Relaxed structures from a DFT study of a Ga vacancy near the interface of Si3N4 on the polar faces of Al0.25Ga0.75N

They can include metastable forms and reference structures, such as a clean host or a free molecule. Learned potentials proposed many of the starting structures, and made any amorphous part.

A periodic cell (Al20Ga54H21N146Si50, charge +2, net moment 5 μB), relaxed in r2SCAN:
291
Lattice="11.4786 0 0 -0.4415 11.4701 0 -0.3003 -0.2072 23.7841" pbc="T T T"
H 7.244 10.314 0.013
N 10.191 1.2 0.438
N 0.039 6.638 0.534
N 9.169 4.409 0.677
N 6.974 1.981 0.785
N 3.814 2.716 0.829
N 0.742 3.548 0.814
N 6.082 5.027 0.766
N 2.135 8.897 0.775
N 10.54 9.682 0.759
N 4.284 11.082 0.769
N 3.1 5.808 0.944
N 8.295 7.37 0.911
N 5.24 8.043 0.903
N 7.455 10.425 0.995
N 1.612 0.431 1.137
Ga 8.724 2.507 1.234
Al 0.337 1.744 1.328
Ga 10.129 7.859 1.318
Al 9.238 10.97 1.285
Ga 6.528 0.277 1.42
Ga 5.678 3.195 1.397
Ga 2.567 4.104 1.445
Ga 10.942 4.888 1.395
Ga 7.829 5.573 1.442
Al 4.763 6.271 1.447
Ga 1.788 7.052 1.359
Al 0.812 10.118 1.363
Ga 3.392 0.909 1.463
Ga 6.983 8.632 1.536
Ga 3.898 9.326 1.479
N 0.15 1.948 3.17
N 8.77 2.515 3.247
N 0.807 9.831 3.206
N 9.221 10.935 3.212
N 3.729 1.014 3.334
N 10.958 4.864 3.309
N 10.092 7.844 3.281
N 6.531 0.199 3.37
N 5.66 3.329 3.357
N 2.574 4.061 3.397
N 7.824 5.546 3.364
N 4.825 6.325 3.37
N 1.74 7.104 3.36
N 6.948 8.609 3.445
N 3.905 9.307 3.409
Ga 6.983 2.011 3.935
Ga 9.199 4.286 3.948
Al 3.049 5.829 3.925
Ga 10.522 9.66 3.929
Ga 10.059 1.217 3.954
Ga 3.899 2.803 4.018
Ga 0.814 3.557 3.98
Al 6.092 5.062 3.977
Ga -0.035 6.625 3.986
Ga 8.329 7.337 3.973
Al 5.225 8.065 4.013
Al 2.173 8.832 4.006
Ga 7.457 10.42 3.967
Ga 4.372 11.087 4.064
N 10.092 1.221 5.894
N 6.985 1.952 5.905
N 3.901 2.758 5.945
N 0.778 3.55 5.923
N 9.254 4.296 5.899
N 6.109 5.042 5.861
N 3.002 5.835 5.851
N -0.028 6.56 5.938
N 8.337 7.356 5.909
N 5.193 8.124 5.893
N 2.174 8.84 5.899
N 10.537 9.649 5.873
N 7.431 10.448 5.918
N 4.384 11.114 5.998
N 1.71 0.457 6.153
Al 6.565 0.205 6.54
Ga 8.757 2.5 6.515
Ga 5.682 3.264 6.544
Ga 2.57 4.051 6.543
Al 10.978 4.808 6.523
Ga 7.877 5.555 6.499
Ga 4.777 6.314 6.524
Al 1.724 7.081 6.498
Ga 10.11 7.867 6.53
Ga 6.98 8.636 6.507
Al 3.9 9.352 6.542
Ga 3.515 0.973 6.582
Ga 0.353 1.768 6.563
Ga 0.826 10.091 6.556
Ga 9.216 10.909 6.552
N 6.543 0.207 8.441
N 10.993 4.786 8.419
N 7.828 5.547 8.435
N 1.73 7.084 8.388
N 6.947 8.617 8.45
N 3.925 9.318 8.425
N 3.438 0.995 8.545
N 0.414 1.7 8.538
N 8.76 2.495 8.456
N 5.635 3.278 8.502
N 2.613 3.998 8.501
N 4.827 6.306 8.485
N 10.108 7.905 8.471
N 0.848 10.174 8.531
N 9.216 10.907 8.497
Ga 9.2 4.305 9.03
Ga -0.04 6.598 9.03
Ga 8.317 7.352 9.015
Al 5.227 8.08 9.036
Ga 10.083 1.227 9.118
Ga 6.986 1.989 9.095
Al 3.906 2.752 9.112
Ga 0.838 3.516 9.138
Al 6.112 5.027 9.056
Ga 3.024 5.807 9.098
Ga 2.159 8.843 9.123
Ga 7.433 10.397 9.088
Ga 4.321 11.119 9.077
Al 1.72 0.445 9.165
Ga 10.557 9.682 9.196
N 8.344 7.373 10.925
N 5.21 8.074 10.924
N 3.908 2.751 11.018
N 9.194 4.304 10.953
N 6.13 4.994 10.954
N -0.017 6.634 10.953
N 7.435 10.401 11.047
N 4.266 11.036 11.015
N 1.687 0.444 11.094
N 10.07 1.288 11.06
N 7.042 1.971 11.068
N 0.82 3.488 11.144
N 2.968 5.824 11.061
N 2.18 8.791 11.088
N 10.559 9.745 11.21
Ga 10.961 4.862 11.529
Ga 6.472 0.155 11.588
Al 8.789 2.572 11.582
Ga 5.681 3.22 11.623
Ga 7.867 5.615 11.582
Ga 4.79 6.265 11.557
Ga 10.096 7.893 11.603
Ga 6.985 8.589 11.563
Al 3.928 9.256 11.611
Ga 3.475 0.945 11.716
Al 0.352 1.695 11.659
Ga 2.61 4.032 11.75
Al 1.665 7.06 11.68
Ga 9.134 11.015 11.759
Ga 0.94 10.105 11.864
H 0.236 1.524 13.241
H 3.704 1.113 13.292
N 6.11 -0.001 13.421
N 8.931 2.941 13.389
N 10.774 5.199 13.453
N 8.055 5.767 13.503
N 4.987 6.105 13.468
N 9.986 7.812 13.496
N 6.971 8.278 13.451
N 1.402 7.114 13.561
N 4.051 8.685 13.561
N 2.995 4.239 13.702
N 9.036 -0.014 13.801
N 5.593 3.133 13.755
N 1.559 9.804 13.813
H 6.577 3.372 13.939
H -0.04 4.53 13.869
Si 9.131 4.562 13.94
Si 8.388 7.413 14.011
H 4.25 9.62 13.955
Si -0.227 6.833 14.121
Si 5.482 7.628 14.051
H 0.45 2.671 14.294
Si 4.628 4.649 14.251
Si 2.379 8.33 14.325
Si 5.65 1.33 14.447
H 9.338 10.963 14.353
Si 6.975 11.164 14.483
Si 8.851 1.71 14.561
N 0.538 3.413 15.005
Si 0.89 10.595 15.103
N 7.279 1.368 15.153
Si 2.127 3.949 15.176
N 1.531 0.804 15.357
N 10.668 10.652 15.527
N 9.184 4.321 15.61
N 3.324 2.792 15.728
N 8.457 7.857 15.715
N 4.662 0.502 15.756
N 10.103 1.841 15.764
N 5.682 7.653 15.76
N 6.583 10.172 15.79
N -0.391 6.795 15.871
Si 10.599 3.466 16.036
N 4.737 4.843 15.97
N 2.804 8.042 16.014
Si -0.1 0.809 16.129
Si 3.026 1.177 16.111
H 9.022 5.118 16.212
N 1.951 5.29 16.265
Si 7.031 8.585 16.302
N 1.279 10.026 16.743
Si 9.796 7.588 16.753
Si 4.37 7.944 16.754
Si 5.272 10.876 16.777
H 6.44 2.075 16.936
Si 4.567 3.366 16.864
Si 0.481 5.77 17.019
Si 3.451 5.417 17.07
Si -0.371 10.2 17.149
N 4.234 9.595 17.372
N 11.075 4.217 17.47
Si 2.501 9.173 17.453
N 5.703 2.368 17.585
H 6.805 6.048 17.695
N 2.595 1.371 17.762
N 10.293 8.92 17.791
N -0.135 0.323 17.856
N 9.394 6.437 17.946
N 6.848 0.126 18.031
N 3.487 4.005 18.044
N 4.064 6.716 17.962
N 7.074 8.767 18.012
H 1.946 0.67 18.1
N 0.596 6.758 18.449
H 8.737 2.146 18.495
Si 7.922 5.996 18.653
Si 7.366 10.361 18.735
Si 2.666 2.731 18.797
Si 10.053 3.892 18.91
Si 5.916 1.274 19.023
N 9.638 2.21 18.964
N 8.35 4.431 19.199
Si 10.558 6.518 19.234
N 2.106 8.854 19.184
Si 10.352 0.688 19.263
N 8.973 10.676 19.349
Si 10.103 9.3 19.495
Si 6.497 8.128 19.579
Si 4.274 6.29 19.69
N 4.976 -0.062 19.813
N 1.3 3.031 19.828
Si 1.601 7.275 19.794
N 10.926 4.981 19.933
N 3.816 2.302 19.967
N 5.415 4.904 20.015
N 2.56 5.862 20.118
N 7.492 6.864 20.108
N 4.888 7.931 20.136
N 6.397 2.48 20.237
N 9.893 7.778 20.176
N 6.634 9.759 20.174
N 2.133 0.327 20.342
Si 7.107 4.05 20.297
N -0.033 9.893 20.447
Si 1.71 10.07 20.421
Si 1.122 4.663 20.462
Si 3.764 0.741 20.644
Si 4.891 3.372 20.614
Si 4.776 9.739 20.659
Si 1.112 1.593 20.898
N 10.974 0.939 20.983
H -0.396 10.707 20.959
Si 8.689 7.381 21.327
N 0.705 7.374 21.413
H 0.164 8.239 21.373
N 3.126 9.887 21.524
Si 7.254 10.103 21.771
N 8.349 0.297 21.992
N 7.335 4.33 22.036
N 0.78 4.833 22.175
N 9.543 6.035 22.216
N 8.205 8.759 22.178
H 7.539 0.847 22.302
N 4.05 0.943 22.327
Si 9.786 1.268 22.345
N 4.492 3.65 22.267
N 5.522 10.152 22.264
N 1.636 2.263 22.411
N 10.093 3.046 22.362
H 5.451 6.145 22.394
Si -0.164 6.246 22.495
Si 8.947 4.414 22.685
Si 5.752 4.757 22.797
Si 4.041 10.831 22.802
Si 3.412 2.415 22.893
Si 0.351 3.36 22.878
H 1.942 8.632 23.542
H 10.122 9.423 23.524
H 7.934 7.318 23.684
H 4.973 7.889 23.666

A periodic cell (Al20Ga54H21N146Si50, charge +2, net moment 1 μB), relaxed in r2SCAN:
291
Lattice="11.4786 0 0 -0.4415 11.4701 0 -0.3003 -0.2072 23.7841" pbc="T T T"
H 7.249 10.322 0.009
N 10.211 1.161 0.282
N 0.035 6.615 0.539
Al 0.561 1.618 0.574
N 9.165 4.402 0.668
N 6.993 1.973 0.819
N 0.709 3.523 0.799
N 6.076 5.008 0.781
N 2.144 8.867 0.805
N 10.563 9.652 0.772
N 4.261 11.097 0.838
N 3.792 2.652 0.911
N 3.108 5.782 0.933
N 8.296 7.351 0.907
N 5.245 8.036 0.903
N 7.469 10.43 0.991
N 1.628 0.341 1.056
Ga 8.762 2.493 1.163
Al 9.276 10.955 1.221
Ga 10.135 7.846 1.32
Ga 6.519 0.262 1.415
Ga 5.685 3.181 1.402
Ga 2.558 4.093 1.429
Ga 10.936 4.87 1.383
Ga 7.825 5.56 1.442
Al 4.766 6.263 1.441
Ga 1.797 7.035 1.358
Ga 6.993 8.626 1.511
Ga 3.896 9.311 1.497
Al 0.828 10.095 1.478
Ga 3.288 0.855 1.615
N 8.858 2.496 3.207
N 9.247 10.924 3.165
N 10.991 4.814 3.305
N 10.08 7.8 3.275
N 0.846 9.829 3.266
N 6.478 0.196 3.375
N 5.668 3.297 3.365
N 2.626 4.043 3.388
N 7.847 5.509 3.364
N 4.862 6.314 3.365
N 1.778 7.032 3.362
N 6.965 8.594 3.426
N 3.916 9.293 3.423
N 3.313 0.931 3.672
Ga 6.988 1.991 3.927
Al 3.105 5.835 3.927
Ga 10.611 9.632 3.893
Ga 7.428 10.396 3.948
Ga 9.868 1.116 4.004
Ga 9.226 4.275 3.958
Al 6.118 5.046 3.979
Ga -0.011 6.654 3.975
Ga 8.344 7.32 3.971
Al 5.242 8.063 4.011
Al 2.145 8.81 3.97
Ga 3.935 2.787 4.061
Ga 0.924 3.794 4.082
Ga 4.319 11.073 4.106
N 1.984 0.931 4.291
N 1.914 0.584 5.678
N 3.048 5.836 5.849
N 10.178 1.225 5.858
N 7.054 1.954 5.89
N 0.828 3.573 5.94
N 9.298 4.3 5.895
N 6.159 5.048 5.857
N 0.01 6.562 5.925
N 8.38 7.365 5.904
N 5.242 8.123 5.888
N 2.23 8.836 5.88
N 10.59 9.669 5.85
N 7.485 10.457 5.895
N 3.976 2.787 5.972
N 4.449 11.109 6.025
Ga 0.907 10.134 6.436
Al 6.623 0.206 6.548
Ga 0.471 1.749 6.509
Ga 8.813 2.518 6.529
Al 11.004 4.831 6.548
Ga 7.917 5.572 6.507
Ga 4.826 6.321 6.533
Al 1.765 7.092 6.494
Ga 10.159 7.885 6.525
Ga 7.022 8.64 6.51
Al 3.947 9.345 6.544
Ga 3.612 0.992 6.605
Ga 5.755 3.28 6.564
Ga 2.653 4.073 6.586
Ga 9.268 10.888 6.551
N 6.589 0.22 8.438
N 8.809 2.502 8.449
N 11.031 4.795 8.421
N 7.869 5.559 8.433
N 1.763 7.098 8.376
N 6.986 8.632 8.444
N 3.967 9.325 8.42
N 0.901 10.225 8.428
N 3.478 1.009 8.526
N 0.476 1.697 8.461
N 5.686 3.286 8.504
N 2.656 4.013 8.511
N 4.868 6.315 8.48
N 10.151 7.921 8.46
N 9.254 10.921 8.479
Ga 9.237 4.318 9.043
Ga 0 6.612 9.038
Ga 8.358 7.37 9.022
Al 5.264 8.089 9.044
Ga 10.14 1.236 9.104
Ga 7.029 1.996 9.116
Al 3.951 2.766 9.131
Ga 0.88 3.519 9.14
Al 6.151 5.038 9.071
Ga 3.059 5.832 9.116
Ga 2.188 8.87 9.096
Ga 7.471 10.409 9.101
Ga 4.363 11.125 9.082
Al 1.767 0.457 9.153
Ga 10.617 9.705 9.168
N 8.369 7.388 10.923
N 5.235 8.087 10.921
N 10.105 1.299 11.039
N 3.937 2.768 11.016
N 9.221 4.314 10.953
N 6.157 5.003 10.955
N 2.989 5.847 11.049
N 0.005 6.644 10.95
N 4.292 11.051 11.008
N 1.713 0.456 11.063
N 7.071 1.981 11.073
N 0.843 3.491 11.124
N 2.197 8.813 11.06
N 7.459 10.414 11.05
N 10.592 9.76 11.184
Ga 10.992 4.869 11.537
Ga 6.491 0.17 11.609
Al 8.818 2.58 11.584
Ga 7.888 5.627 11.589
Ga 4.81 6.272 11.573
Ga 10.122 7.91 11.606
Ga 7.004 8.599 11.574
Al 3.947 9.267 11.609
Ga 3.498 0.968 11.717
Al 0.385 1.702 11.655
Ga 5.702 3.233 11.658
Al 1.688 7.078 11.682
Ga 2.628 4.059 11.795
Ga 9.159 11.029 11.76
Ga 0.969 10.122 11.867
H 0.261 1.488 13.227
H 3.682 1.112 13.29
N 6.093 0.017 13.433
N 8.954 2.947 13.384
N 10.8 5.205 13.455
N 8.082 5.776 13.498
N 5.014 6.107 13.466
N 1.394 7.16 13.548
N 9.993 7.83 13.496
N 6.977 8.287 13.454
N 4.057 8.694 13.554
N 5.579 3.145 13.746
N 2.951 4.28 13.668
N 9.021 -0.001 13.797
N 1.581 9.841 13.804
H -0.012 4.542 13.884
Si 9.152 4.569 13.937
H 4.261 9.63 13.947
H 6.548 3.402 13.975
Si 8.394 7.423 14.009
Si 5.486 7.621 14.05
Si -0.215 6.848 14.118
Si 4.552 4.66 14.23
H 0.44 2.652 14.3
Si 2.382 8.349 14.316
H 9.323 10.977 14.353
Si 5.617 1.35 14.469
Si 6.959 11.183 14.495
Si 8.838 1.725 14.565
N 0.543 3.392 15.006
Si 2.163 3.903 15.127
Si 0.89 10.608 15.097
N 7.266 1.387 15.159
N 1.519 0.808 15.377
N 10.661 10.648 15.508
N 9.193 4.318 15.603
N 3.356 2.746 15.724
N 8.446 7.86 15.714
N 4.649 0.477 15.778
N 10.09 1.837 15.765
N 5.671 7.659 15.761
N 6.579 10.182 15.802
N -0.402 6.789 15.87
Si 10.607 3.457 16.029
N 4.694 4.841 15.965
N 2.793 8.048 16.008
Si -0.109 0.806 16.12
Si 3.01 1.184 16.151
H 9.024 5.11 16.21
N 1.931 5.257 16.255
Si 7.017 8.588 16.302
Si 9.782 7.577 16.745
N 1.262 10.021 16.74
Si 4.353 7.932 16.755
Si 5.245 10.867 16.781
Si 4.518 3.352 16.859
H 6.402 2.073 16.964
Si 0.478 5.752 17.007
Si 3.421 5.398 17.065
Si -0.391 10.19 17.128
Si 2.487 9.172 17.448
N 4.221 9.58 17.395
N 11.053 4.208 17.476
N 5.672 2.378 17.615
H 6.761 6.048 17.707
N -0.172 0.308 17.842
N 2.569 1.353 17.803
N 10.275 8.912 17.78
N 9.359 6.429 17.94
N 6.804 0.122 18.049
N 4.031 6.706 17.966
N 7.038 8.758 18.019
N 3.465 4.009 18.076
H 1.994 0.619 18.189
H 8.713 2.151 18.398
N 0.567 6.748 18.448
Si 7.886 6.003 18.654
Si 7.316 10.352 18.738
Si 2.643 2.732 18.808
N 9.578 2.206 18.932
Si 10.008 3.892 18.895
Si 5.874 1.274 19.032
Si 10.294 0.679 19.21
N 8.303 4.437 19.211
Si 10.524 6.513 19.223
N 2.07 8.862 19.191
N 8.926 10.663 19.327
Si 10.063 9.298 19.473
Si 6.441 8.124 19.579
Si 4.224 6.281 19.688
N 4.926 -0.061 19.842
Si 1.564 7.285 19.788
N 1.28 3.031 19.874
N 10.883 4.975 19.932
N 3.757 2.301 20.02
N 5.364 4.898 20.072
N 2.515 5.869 20.128
N 7.449 6.87 20.114
N 9.855 7.777 20.163
N 4.837 7.921 20.151
N 6.568 9.754 20.178
N 6.352 2.475 20.273
Si 7.05 4.057 20.299
N 2.077 0.322 20.383
Si 1.09 4.679 20.438
N -0.085 9.892 20.444
Si 1.658 10.063 20.437
Si 3.71 0.735 20.669
Si 4.843 3.358 20.652
Si 4.718 9.733 20.674
N 10.897 0.947 20.931
Si 1.037 1.584 20.893
H -0.456 10.699 20.954
Si 8.649 7.407 21.317
N 0.664 7.395 21.414
H 0.118 8.256 21.366
N 3.071 9.877 21.551
Si 7.189 10.109 21.764
N 8.251 0.328 21.904
H 7.42 0.918 22.011
N 7.288 4.344 22.047
Si 9.692 1.283 22.23
N 0.763 4.866 22.16
N 9.51 6.061 22.224
N 8.165 8.785 22.176
N 10.028 3.078 22.313
N 4.446 3.619 22.324
N 5.463 10.147 22.29
N 3.983 0.92 22.362
H 5.373 6.14 22.431
N 1.455 2.18 22.502
Si -0.193 6.272 22.489
Si 8.902 4.446 22.668
Si 0.263 3.428 22.833
Si 5.709 4.755 22.809
Si 3.976 10.812 22.844
Si 3.397 2.373 22.967
H 10.224 9.406 23.532
H 1.934 8.64 23.569
H 7.94 7.286 23.679
H 4.961 7.889 23.666

A periodic cell (Al20Ga54H21N146Si50, charge +1, net moment 4 μB), relaxed in r2SCAN:
291
Lattice="11.4786 0 0 -0.4415 11.4701 0 -0.3003 -0.2072 23.7841" pbc="T T T"
H 7.137 10.312 0.007
N 10.098 1.16 0.355
N 0.015 6.617 0.541
N 9.143 4.401 0.673
N 10.503 9.653 0.743
N 6.932 1.975 0.793
N 6.052 5.004 0.789
N 2.105 8.882 0.782
N 4.217 11.095 0.828
N 3.766 2.653 0.905
N 0.679 3.476 0.866
N 3.07 5.77 0.947
N 8.263 7.354 0.908
N 5.201 8.027 0.906
N 7.397 10.412 0.98
N 1.522 0.417 1.121
Al 0.224 1.635 1.248
Ga 8.688 2.5 1.195
Al 9.192 10.936 1.245
Ga 10.103 7.838 1.314
Ga 6.483 0.274 1.421
Ga 5.637 3.175 1.417
Ga 10.914 4.874 1.403
Ga 7.803 5.558 1.444
Al 4.731 6.251 1.45
Ga 1.77 7.034 1.36
Al 0.771 10.123 1.359
Ga 2.531 4.074 1.482
Ga 6.95 8.617 1.526
Ga 3.865 9.314 1.49
Ga 3.242 0.869 1.58
N 8.781 2.532 3.213
N 0.781 9.759 3.19
N 9.181 10.888 3.175
N 10.959 4.876 3.308
N 10.074 7.823 3.274
N 6.492 0.213 3.373
N 5.63 3.292 3.381
N 2.603 4.073 3.427
N 7.815 5.533 3.366
N 4.829 6.324 3.371
N 1.752 7.085 3.365
N 6.936 8.603 3.437
N 3.901 9.314 3.42
N 3.33 0.902 3.676
Ga 10.116 1.219 3.76
Ga 6.999 2.011 3.936
Ga 9.214 4.295 3.942
Al 3.063 5.839 3.94
Ga 10.508 9.64 3.9
Ga 0.827 3.576 4.018
Al 6.087 5.049 3.977
Ga -0.03 6.634 3.982
Ga 8.321 7.332 3.967
Al 5.225 8.065 4.014
Al 2.164 8.821 3.995
Ga 7.434 10.419 3.955
Ga 3.884 2.799 4.083
Ga 4.376 11.084 4.093
N 2.169 0.336 4.3
N 1.952 0.507 5.69
N 10.201 1.243 5.755
N 10.593 9.686 5.845
N 7.049 1.967 5.9
N 9.298 4.321 5.889
N 6.151 5.065 5.86
N 3.043 5.872 5.862
N 0.003 6.592 5.935
N 8.374 7.381 5.903
N 5.231 8.143 5.893
N 2.215 8.865 5.887
N 7.476 10.47 5.903
N 3.969 2.806 5.994
N 0.846 3.622 5.974
N 4.448 11.126 6.019
Al 6.625 0.224 6.547
Ga 0.454 1.797 6.453
Ga 8.841 2.511 6.469
Al 11.013 4.847 6.537
Ga 7.918 5.579 6.498
Ga 4.82 6.338 6.534
Al 1.755 7.111 6.5
Ga 10.15 7.903 6.523
Ga 7.018 8.658 6.507
Al 3.942 9.367 6.547
Ga 0.893 10.152 6.486
Ga 9.271 10.947 6.496
Ga 3.621 1.017 6.615
Ga 5.756 3.294 6.562
Ga 2.634 4.102 6.58
N 6.589 0.23 8.44
N 0.487 1.702 8.434
N 8.821 2.509 8.415
N 11.028 4.814 8.423
N 7.87 5.571 8.43
N 1.763 7.116 8.384
N 6.986 8.643 8.446
N 3.965 9.34 8.424
N 9.259 10.939 8.45
N 3.483 1.02 8.535
N 5.693 3.299 8.507
N 2.666 4.031 8.519
N 4.87 6.33 8.486
N 10.148 7.937 8.461
N 0.898 10.23 8.457
Ga 9.239 4.322 9.024
Ga -0.003 6.625 9.035
Ga 8.357 7.378 9.018
Al 5.266 8.103 9.045
Ga 10.151 1.249 9.078
Ga 7.044 2.01 9.097
Al 3.956 2.783 9.129
Ga 0.884 3.53 9.114
Al 6.153 5.051 9.067
Ga 3.061 5.844 9.116
Ga 2.191 8.88 9.109
Ga 7.482 10.422 9.083
Ga 4.367 11.139 9.084
Al 1.768 0.473 9.15
Ga 10.606 9.72 9.164
N 9.225 4.32 10.944
N 8.375 7.396 10.922
N 5.241 8.098 10.925
N 10.113 1.307 11.023
N 3.944 2.777 11.017
N 6.162 5.014 10.954
N 0.009 6.656 10.952
N 7.468 10.422 11.041
N 4.299 11.06 11.012
N 1.72 0.467 11.066
N 7.081 1.99 11.063
N 0.849 3.5 11.113
N 2.994 5.859 11.053
N 2.205 8.823 11.072
N 10.595 9.769 11.186
Ga 10.997 4.875 11.524
Ga 6.502 0.178 11.601
Al 0.389 1.715 11.646
Al 8.827 2.586 11.575
Ga 5.712 3.24 11.649
Ga 7.896 5.632 11.584
Ga 4.816 6.282 11.573
Ga 10.127 7.918 11.607
Ga 7.013 8.608 11.572
Al 3.955 9.278 11.616
Ga 3.506 0.978 11.715
Al 1.693 7.086 11.685
Ga 9.166 11.04 11.749
Ga 2.632 4.068 11.789
Ga 0.973 10.133 11.868
H 0.263 1.5 13.22
H 3.703 1.117 13.291
N 6.107 0.016 13.427
N 8.967 2.945 13.38
N 10.809 5.205 13.449
N 8.093 5.776 13.496
N 5.021 6.111 13.468
N 10.003 7.83 13.498
N 6.987 8.287 13.455
N 1.402 7.161 13.552
N 4.066 8.698 13.561
N 5.589 3.147 13.741
N 2.958 4.281 13.665
N 9.033 0.001 13.797
N 1.585 9.841 13.813
H -0.002 4.539 13.875
Si 9.164 4.568 13.932
H 6.557 3.403 13.972
Si 8.404 7.422 14.011
H 4.269 9.632 13.958
Si -0.206 6.846 14.121
Si 5.496 7.623 14.053
Si 4.56 4.66 14.227
H 0.447 2.648 14.301
Si 2.39 8.35 14.322
H 9.333 10.977 14.35
Si 5.623 1.348 14.463
Si 6.969 11.183 14.494
Si 8.849 1.725 14.563
N 0.551 3.39 15.005
Si 2.172 3.9 15.126
Si 0.894 10.602 15.109
N 7.275 1.388 15.155
N 1.523 0.803 15.383
N 10.666 10.643 15.524
N 9.203 4.316 15.598
N 3.367 2.74 15.716
N 8.458 7.857 15.719
N 4.66 0.469 15.774
N 10.099 1.834 15.769
N 5.683 7.658 15.765
N 6.59 10.181 15.801
N -0.392 6.784 15.873
Si 10.616 3.454 16.031
N 4.702 4.838 15.961
N 2.803 8.043 16.012
Si -0.103 0.801 16.136
Si 3.019 1.179 16.149
H 9.031 5.104 16.208
N 1.94 5.252 16.255
Si 7.03 8.588 16.307
N 1.272 10.012 16.75
Si 9.794 7.572 16.754
Si 4.364 7.926 16.76
Si 5.258 10.863 16.786
Si 4.528 3.346 16.855
H 6.414 2.067 16.96
Si 0.487 5.745 17.012
Si 3.43 5.393 17.065
Si -0.381 10.185 17.145
N 4.231 9.575 17.396
N 11.06 4.203 17.478
Si 2.496 9.161 17.458
N 5.682 2.369 17.609
H 6.781 6.036 17.703
N 2.584 1.349 17.799
N 10.285 8.905 17.793
N -0.161 0.302 17.858
N 9.374 6.421 17.947
N 4.039 6.699 17.969
N 7.055 8.758 18.022
N 6.82 0.117 18.052
N 3.476 4.003 18.069
H 2.019 0.612 18.194
H 8.723 2.134 18.456
N 0.581 6.737 18.453
Si 7.901 5.987 18.657
Si 2.651 2.729 18.803
Si 7.335 10.351 18.751
Si 10.03 3.879 18.909
Si 5.883 1.269 19.034
N 9.606 2.196 18.959
N 8.32 4.422 19.214
Si 10.541 6.501 19.232
N 2.082 8.843 19.198
Si 10.325 0.673 19.25
N 8.947 10.658 19.35
Si 10.08 9.287 19.491
Si 6.458 8.115 19.582
Si 4.238 6.267 19.695
N 4.941 -0.072 19.84
N 1.275 3.02 19.84
Si 1.577 7.261 19.801
N 10.899 4.966 19.944
N 3.775 2.295 20.004
N 5.38 4.889 20.064
N 2.53 5.85 20.145
N 7.463 6.856 20.111
N 9.869 7.763 20.173
N 4.854 7.912 20.151
N 6.587 9.743 20.186
N 6.363 2.466 20.267
Si 7.065 4.043 20.306
N 2.102 0.309 20.375
Si 1.677 10.053 20.441
Si 1.094 4.645 20.48
N -0.065 9.878 20.459
Si 3.731 0.734 20.668
Si 4.855 3.352 20.657
Si 4.734 9.724 20.68
Si 1.084 1.587 20.907
N 10.94 0.933 20.97
H -0.429 10.694 20.966
Si 8.661 7.379 21.323
N 0.673 7.357 21.423
H 0.127 8.219 21.381
N 3.087 9.861 21.556
Si 7.212 10.093 21.774
N 8.286 0.298 21.924
H 7.465 0.87 22.149
N 7.301 4.322 22.05
N 0.739 4.809 22.203
N 9.511 6.033 22.223
N 8.176 8.757 22.179
Si 9.727 1.259 22.29
N 4.456 3.615 22.321
N 5.477 10.139 22.294
N 4.011 0.923 22.356
N 1.601 2.255 22.429
N 10.055 3.036 22.356
H 5.407 6.124 22.428
Si -0.195 6.231 22.501
Si 8.916 4.411 22.681
Si 5.717 4.734 22.817
Si 3.986 10.816 22.838
Si 3.363 2.375 22.946
Si 0.31 3.33 22.902
H 1.922 8.621 23.549
H 10.103 9.391 23.506
H 7.906 7.298 23.681
H 4.928 7.877 23.668
